Simulation summary

| compound | space group | theory | remark | highest zone-center phonon [cm⁻¹] |
|---|---|---|---|---|
| RbCdP | P4/nmm | DFT (PBEsol) | without LO-TO splitting | 248 |